Simulation summary

r²SCAN run on Pt₂ZrSSe₅ (space group P3m1), +1.5% uniaxial strain along [0001] finished: computed band gap = 0.00 eV
r2SCAN+D3(BJ) run on Zn₃Mg₂S₅ (space group R3m) (remark: doubtful: it includes the strain energy of another functional's geometry) finished: ΔEf = -1.29 eV atom⁻¹
r2SCAN+rVV10 run on WMoIrCo (space group Pmmm) finished: electronic density of states near the Fermi level (within about 0.2 eV) = 0.497 states/eV per atom, mean Fermi velocity ⟨vF⟩ = 6.354 10⁵ m/s
r²SCAN run on NbTaAu₂Ag₄Se₇S (space group Pm) finished: CBM effective mass = 0.41 m0
HSE06 run on RhIrMoV (space group Pmmm) (remark: without LO-TO splitting) finished: highest phonon wavenumber at q = 0 (without LO–TO splitting) = 237 1/cm
CAM-B3LYP run on zinc orthotitanate (space group P3̄m1) finished: frequency of the lowest Γ-point optical mode (negative values denote imaginary frequencies) = -79.34 1/cm
HSE06 run on Al₂GaIn₃Sb₆ (space group Pmm2) finished: computed band gap = 0.87 eV
r²SCAN run on FeCo5 (space group P-62m) finished: ΔEf = 0.03 eV atom⁻¹
PBEsol run on FeTi₂H₂ (space group I4/mmm) finished: electronic density of states near the Fermi level (within about 0.2 eV) = 0.281 states/eV per atom
TPSS run on InAu₂Ca (space group Fm3̄m) finished: ΔEf = -0.57 eV atom⁻¹
r²SCAN run on GaAgZr₂ (space group P4/mmm) finished: ΔEf = -0.33 eV atom⁻¹
PBEsol run on SnHfO₄ (space group Pmmm) (remark: without LO-TO splitting) finished: highest phonon wavenumber at q = 0 (without LO–TO splitting) = 785 1/cm
r²SCAN run on Hg₄ZnBeSe₄Te₂ (space group Cm), at 4 GPa finished: cell volume per atom = 25.8 Å^3/atom
PET-OMat-S (machine-learned potential) run on Bi₂TiZr₃P₂ (space group P3m1) finished: frequency of the lowest Γ-point optical mode (negative values denote imaginary frequencies) = 64.93 1/cm
r2SCAN+SOC run on Sn₂CSi (space group P6̄m2) finished: ΔEf = 0.67 eV atom⁻¹
r²SCAN run on TiW3CN3 (space group P-6m2) finished: crystal density = 13.50 g/cm^3, mean nearest-neighbor separation = 2.171 Å, a-axis length = 5.757 Å, cell parameter along the c axis = 2.800 Å, mean distance d_avg of the 6 nearest atoms from the Ti site = 2.167 Å